Computed values

At the r2SCAN+D3(BJ) level, a sheet of VSe2 in R3m (3 layers) shows a largest spin moment on one atom of 1.109 μB.
At the DFT (r2SCAN) level, the (010) surface plane of PdAg5 in Cmmm (12.0-Å-thick slab) shows a mean distance to the nearest neighbour of 2.834 Å, a distance between the film's outermost nuclei of 10.02 Å and a shortest distance between two atoms of 2.820 Å.
At the DFT (PBEsol) level, Rb2TeCl4Br2 in I4/mmm shows a volume of 31 Å³/atom.
According to HSE12s, the (010) surface plane of Ti2Nb2In in C2/m (11.1-Å-thick slab) has a calculated band gap of 0.0 eV.
At the DFT (r2SCAN) level, a neutral F interstitial in Sr2AgAuO4 in C2/m (24-atom cell) (remark: doubtful: the moment doesn't fit the electron count, so bands are partly filled on this k-mesh) shows a net spin moment of the cell of 0.634 μB and a largest spin moment on one atom of 0.084 μB.
At the DFT (r2SCAN) level, the (100) surface of Rb2NiBr5 in I4mm (18.6 Å film) shows an electron affinity of 5.9 eV.
According to DFT (r2SCAN), the (11-20) surface plane of Co4NiAl3 in R3m (5.2-Å-thick slab) (remark: doubtful) has a surface energy of 1.7 J/m2.
According to DFT (r2SCAN), the (110) surface of Fe3Ge in Fm-3m (8.0 Å film) has a mean distance to the nearest neighbour of 2.469 Å, a distance between the film's outermost nuclei of 6.619 Å and a shortest distance between two atoms of 2.426 Å.
According to PBEsol+DMFT, GdV2O4 in I41/amd (remark: not the ground state) has a largest lasting moment of a d shell in the paramagnet of 2.249 μB and a largest instantaneous moment of a d shell of 2.494 μB.
According to mBEEF, FeCoPd2P2 in P-4m2 has a density of states within about 0.4 eV of the Fermi level of 0.527 states/eV per atom.
At the hybrid DFT (HSE06) level, the (010) surface plane of GaAlS3 in Pnma (5.3-Å-thick slab) shows an electron affinity of 3.8 eV.
According to DFT (r2SCAN), RhIn3 in Pnma has a density of states within about 0.4 eV of the Fermi level of 0.397 states/eV per atom.